First-principles data

[PBEsol] InGa3Ge4O14 [R-3m]: enthalpy of formation = -1.65 eV/atom
[r2SCAN+D3(BJ)] CaHfV2O8 [I-4m2]: enthalpy of formation = -3.08 eV/atom
[optB86b-vdW] PtPdSe4 [P21/c] (remark: doubtful: it includes the strain energy of another functional's geometry): enthalpy of formation = -0.23 eV/atom
[rev-vdW-DF2] Pb5S2Se3 [I4/mmm]: enthalpy of formation = -0.65 eV/atom
[PET-OMat-S+D3(BJ) (machine-learned potential)] BeCd2Te3 [Cmc21]: enthalpy of formation = -0.33 eV/atom
[HSE06] NbV5 [P-3m1]: enthalpy of formation = 0.04 eV/atom
[LDA] BaPbTe2 [R-3m]: enthalpy of formation = -1.04 eV/atom
[PBEsol] KAg3ZrSe4 [P-43m]: enthalpy of formation = -0.70 eV/atom